DFT results

At the PBEsol level, CaGeS2 in R-3m, #166 shows a me* of 0.28 m_e.